Compound; Symmetry; System; Method; Remark; Result
SrLaAg2Ga2; P-3m1, No. 164; -1.2% [11-20] uniaxial strain; DFT-PBEsol; doubtful: it relaxed to a cell whose proportions differ from the given one's by over 8%; average volume per atom 24 A^3/atom
CsBi2F7; Cmmm, No. 65; -; DFT-r2SCAN; -; theoretical direct band gap 4.212 eV
hexagonal La2O3; P-3m1; +1.6% biaxial strain in the (10-10) plane; PET-OMat-S (machine-learned potential); -; "E_strained − E_unstrained 2.397 meV per atom; mean in-plane stress (negative in compression) 1.422 GPa"
Nb3IrPd2; P4/mmm, No. 123; -; DFT-r2SCAN; -; lowest zone-center optical phonon frequency (negative if imaginary) 72.19 cm⁻¹
B4PAsSb2; R3m, No. 160; -; DFT-r2SCAN; -; "ρ 5.303 g cm⁻³; average nearest-neighbor distance ⟨dNN⟩ 2.088 Å; length of lattice vector a 3.516 Å; lattice parameter c 34.44 Å; average distance from the B site to its 4 nearest neighbors 2.155 Å"
Sr2TaNO3; Cmcm, No. 63; ε_biax = -3.6% in the (010) plane; DFT-PBEsol; -; lowest zone-center optical phonon frequency (negative if imaginary) -52.96 cm⁻¹
Ag2LaZn3; P6/mmm, No. 191; -; DFT-PBEsol; -; bulk modulus B 90 GPa
Sc2InAlN4; P3m1, No. 156; at 12 gigapascals; DFT-HSE06; -; theoretical energy band gap 2.3 eV
Cr2PdNi3P3; Amm2; -; PBEsol+DMFT; -; "largest lasting magnetic moment of any d shell in the paramagnetic regime 2.151 μ_B; largest instantaneous d-electron local moment 2.807 μ_B"
CuZn2Ge; P6_3/mmc, No. 194; with the lattice vectors of IrZn2Ge; DFT-r2SCAN; -; DOS within ~0.2 eV of EF 0.301 states/eV per atom
Lu2PtAg; P4/mmm, No. 123; -; DFT-r2SCAN; -; "basal-plane ρλ 9.331 10⁻¹⁶ Ω m²; (ρλ)_c 9.241 10⁻¹⁶ Ω m²"
CuCoP; P4/nmm, No. 129; -; PET-OMat-S (machine-learned potential); without LO-TO splitting; highest phonon wavenumber at q = 0 (without LO–TO splitting) 417 cm⁻¹